Simulation summary

RPBE on r²SCAN geometries gives an Ir dopant on a Ni site (Ir_Ni) in Ni₂Al₃ [P3̄m1, no. 164] (remark: not checked against measurements) a solution energy of Ir relative to bulk Ir and bulk Ni of -0.46 eV.
r²SCAN on HSE06 geometries predicts that a pair made of a Hf dopant on a Si site and a S dopant on an O site (Hf_Si–S_O) in alpha-quartz silicon dioxide [P3₂21, no. 154] (charge +1, spin 1/2, about C1 symmetry, nucleus: O with 2 Si at 1.60 to 1.62 Å, 3.05 Å from the atom with the most spin, the higher in isotropic coupling's size of 2 such) has a quadrupolar coupling constant χ of oxygen-17 of -4.78 MHz and an integrated spin magnetization in the atom's Voronoi volume of 0.015 electrons.
r²SCAN molecular dynamics gives the recoil ejection of H from the surface of Si₀.₅Ge₀.₅(100)-(2×1):H surface (initially one H per dimer atom) with HCl added at a coverage of 3.3 nm⁻² (1.22 nm² slab at 0 K, H launched along the outward normal from 2.10 Å below the top atom, 1 bond to substrate Ge) (remark: not checked against measurements) an estimated asymptotic outward kinetic energy of H for an initial recoil energy of 3.337 eV of 0.09 eV and an estimated asymptotic outward kinetic energy of H for an initial recoil energy of 4.753 eV of 1.53 eV.
optB88-vdW//rev-vdW-DF2 predicts that (CH₃)₂NNH₂* → CH₃N(CH₂)NH₂* + H* on Ir(111) already carrying 2.9 × 10¹⁴ CH₂CHCH₂/cm² (simulation cell of 1.03 nm² in the surface plane) (remark: the same calculation in rev-vdW-DF2 missed its lab check on clean surfaces' barriers; the layer rearranges into a higher form than its reference, and a lower one may exist; any barrier to entering the layer is left out) has an energy of the activated complex relative to the reactant in the gas phase of -0.38 eV.